Calculated properties

Within PBEsol, Pca2₁ ZrO$_{2}$:N (3.12% anion-site substitution, 1.56% of O sites vacant for charge compensation) (film orientation: (111), biaxial strain: 0%, cell: Zr$_{32}$O$_{61}$N$_{2}$, single domain, long axis: 1, polarization direction (fluorite reference): 3) (remark: not checked against measurements) is found to have an elastic constant C11 of 364 GPa, an elastic constant C22 of 374 GPa, an elastic constant C33 of 374 GPa, an elastic constant C23 of 130 GPa, an elastic constant C13 of 116 GPa and an elastic constant C12 of 146 GPa. Within PBEsol, wurtzite-structure GaN containing 25 at.% magnesium and 12.5 at.% tantalum relative to total cations (unstressed single-domain crystal, disorder represented by a single Ga$_{30}$Mg$_{12}$Ta$_{6}$N$_{48}$ quasirandom cell) (remark: not checked against measurements) is found to have an elastic constant C11 of 267 GPa, an elastic constant C12 of 117 GPa, an elastic constant C13 of 98 GPa, an elastic constant C33 of 245 GPa and an elastic constant C44 of 71 GPa. wurtzite-structure ZnO containing 4.17 at.% sodium and 4.17 at.% gallium relative to total cations (unstressed single-domain crystal, disorder represented by a single Zn$_{44}$Na$_{2}$Ga$_{2}$O$_{48}$ quasirandom cell) was studied in r²SCAN (remark: not checked against measurements), where its elastic constant C11 equals 202 GPa, its elastic constant C12 equals 123 GPa, its elastic constant C13 equals 108 GPa, its elastic constant C33 equals 209 GPa and its elastic constant C44 equals 38 GPa. wurtzite AlN doped with 16.7% Sc on the cation sites (film orientation (0001), +1% biaxial strain, single quasi-random Al$_{40}$Sc$_{8}$N$_{48}$ supercell, mono-domain) was studied in PBEsol (remark: not checked against measurements), where its elastic constant C11 equals 319 GPa, its elastic constant C12 equals 134 GPa, its elastic constant C13 equals 122 GPa, its elastic constant C33 equals 233 GPa and its elastic constant C44 equals 107 GPa. Within r2SCAN+rVV10, Ti-substituted wurtzite GaN (cation-site fraction 12.5%) with compensating cation vacancies (cation-site fraction 4.17%) (unstressed single-domain crystal, disorder represented by a single Ga$_{40}$Ti$_{6}$N$_{48}$ quasirandom cell) (remark: not checked against measurements) is found to have an elastic constant C11 of 317 GPa, an elastic constant C12 of 130 GPa, an elastic constant C13 of 101 GPa, an elastic constant C33 of 320 GPa and an elastic constant C44 of 83 GPa. polar orthorhombic (Pca21) Hf0.5Zr0.5O2 with Zn on 3.12% of the cation sites and compensating vacancies on 1.56% of the O sites ((001) film at -2% biaxial strain, one quasi-random Zr16Hf15ZnO63 cell, single domain, axis 1 the long one and 3 along the polarization as counted from fluorite) was studied in LDA (remark: not checked against measurements), where its elastic constant C11 equals 444 GPa, its elastic constant C22 equals 393 GPa, its elastic constant C33 equals 417 GPa, its elastic constant C23 equals 155 GPa, its elastic constant C13 equals 151 GPa and its elastic constant C12 equals 206 GPa. wurtzite GaN with Ca on 16.7% of the cation sites and Ti on 16.7% of the cation sites ((0001) film at +2% biaxial strain, one quasi-random Ga32Ca8Ti8N48 cell, single domain) was studied in r2SCAN+rVV10 (remark: not checked against measurements), where its elastic constant C11 equals 242 GPa, its elastic constant C12 equals 112 GPa, its elastic constant C13 equals 101 GPa, its elastic constant C33 equals 213 GPa and its elastic constant C44 equals 75 GPa. wurtzite-structure GaN containing 25 at.% strontium and 25 at.% zirconium relative to total cations (unstressed single-domain crystal, disorder represented by a single Ga$_{24}$Sr$_{12}$Zr$_{12}$N$_{48}$ quasirandom cell) was studied in r2SCAN+rVV10 (remark: not checked against measurements), where its elastic constant C11 equals 178 GPa, its elastic constant C12 equals 103 GPa, its elastic constant C13 equals 90 GPa, its elastic constant C33 equals 147 GPa and its elastic constant C44 equals 52 GPa. wurtzite GaN with Sc on 25% of the cation sites ((0001) film at -2% biaxial strain, one quasi-random Ga36Sc12N48 cell, single domain) was studied in PBEsol (remark: not checked against measurements), where its elastic constant C11 equals 305 GPa, its elastic constant C12 equals 153 GPa, its elastic constant C13 equals 124 GPa, its elastic constant C33 equals 301 GPa and its elastic constant C44 equals 67 GPa. wurtzite GaN with Mg on 16.7% of the cation sites and Hf on 16.7% of the cation sites ((0001) film at +2% biaxial strain, one quasi-random Ga32Mg8Hf8N48 cell, single domain) was studied in LDA (remark: not checked against measurements), where its elastic constant C11 equals 268 GPa, its elastic constant C12 equals 117 GPa, its elastic constant C13 equals 109 GPa, its elastic constant C33 equals 203 GPa and its elastic constant C44 equals 84 GPa. Within HSE06, polar orthorhombic (Pca21) Hf0.75Zr0.25O2 with Sc on 6.25% of the cation sites and compensating vacancies on 1.56% of the O sites (stress-free, one quasi-random Hf23Zr7Sc2O63 cell, single domain, axis 1 the long one and 3 along the polarization as counted from fluorite) (remark: not checked against measurements) is found to have an elastic constant C11 of 364 GPa, an elastic constant C22 of 406 GPa, an elastic constant C33 of 408 GPa, an elastic constant C23 of 131 GPa, an elastic constant C13 of 106 GPa and an elastic constant C12 of 140 GPa. the polar o-phase of ZrO$_{2}$ (Pca2₁) ((011)-oriented film, ε = -3% (biaxial), monodomain, x1 along the long cell axis, x3 along P referenced to fluorite) was studied in r²SCAN (remark: not checked against measurements), where its elastic constant C11 equals 444 GPa, its elastic constant C22 equals 435 GPa, its elastic constant C33 equals 398 GPa, its elastic constant C23 equals 146 GPa, its elastic constant C13 equals 143 GPa and its elastic constant C12 equals 186 GPa. wurtzite AlN with Ca on 4.17% of the cation sites and Hf on 4.17% of the cation sites (stress-free, one quasi-random Al44Ca2Hf2N48 cell, single domain) was studied in LDA (remark: not checked against measurements), where its elastic constant C11 equals 357 GPa, its elastic constant C12 equals 145 GPa, its elastic constant C13 equals 121 GPa, its elastic constant C33 equals 314 GPa and its elastic constant C44 equals 106 GPa. Sr- and W-codoped o-ZrO$_{2}$ (Pca2₁), Sr at 3.12% and W at 3.12% of the cation sublattice (unstressed, one Zr$_{30}$SrWO$_{64}$ special quasi-random structure, single-domain, long axis labelled 1, positive 3 along the polarization relative to the fluorite parent phase) was studied in r²SCAN (remark: not checked against measurements), where its elastic constant C11 equals 287 GPa, its elastic constant C22 equals 363 GPa, its elastic constant C33 equals 354 GPa, its elastic constant C23 equals 118 GPa, its elastic constant C13 equals 80 GPa and its elastic constant C12 equals 109 GPa. Within HSE06, wurtzite-structure AlN containing 4.17 at.% beryllium and 4.17 at.% silicon relative to total cations (unstressed single-domain crystal, disorder represented by a single Al$_{44}$Be$_{2}$Si$_{2}$N$_{48}$ quasirandom cell) (remark: not checked against measurements) is found to have an elastic constant C11 of 408 GPa, an elastic constant C12 of 140 GPa, an elastic constant C13 of 109 GPa, an elastic constant C33 of 383 GPa and an elastic constant C44 of 124 GPa. Within r2SCAN+rVV10, wurtzite Al0.67Sc0.33N with Ca on 6.25% of the cation sites and compensating vacancies on 2.08% of the N sites (stress-free, one quasi-random Al29Sc16Ca3N47 cell, single domain) (remark: not checked against measurements) is found to have an elastic constant C11 of 261 GPa, an elastic constant C12 of 136 GPa, an elastic constant C13 of 122 GPa, an elastic constant C33 of 201 GPa and an elastic constant C44 of 93 GPa.